First-principles data

Si2GeSn in P3m1 by DFT-LDA (remark: without LO-TO splitting) => maximum zone-center phonon frequency (no LO-TO splitting) 458 cm^-1
Al$_{4}$N$_{3}$P in P3m1, at 12 GPa by GGA-PBEsol (remark: without LO-TO splitting) => maximum zone-center phonon frequency (no LO-TO splitting) 795 cm^-1
YRu$_{2}$GeSi in I4mm, +1% biaxial strain in the (001) plane by r²SCAN (remark: without LO-TO splitting) => maximum zone-center phonon frequency (no LO-TO splitting) 388 cm^-1
Ba$_{3}$Sb$_{2}$O$_{8}$ in R$\bar{3}$m, +2.4% biaxial strain in the (0001) plane by PET-OMat-S (machine-learned potential) (remark: without LO-TO splitting) => maximum zone-center phonon frequency (no LO-TO splitting) 754 cm^-1
Co$_{2}$NbSi$_{2}$ in I4/mmm by r²SCAN (remark: without LO-TO splitting) => maximum zone-center phonon frequency (no LO-TO splitting) 560 cm^-1
ordered YTiSn$_{0.75}$Ge$_{0.25}$ in I4mm by GGA-PBEsol (remark: without LO-TO splitting) => maximum zone-center phonon frequency (no LO-TO splitting) 243 cm^-1
SrPtSn$_{2}$Si in I4mm by HISS (remark: without LO-TO splitting) => maximum zone-center phonon frequency (no LO-TO splitting) 365 cm^-1
LiScAlBiO$_{6}$ in R3 by r²SCAN (remark: without LO-TO splitting) => maximum zone-center phonon frequency (no LO-TO splitting) 686 cm^-1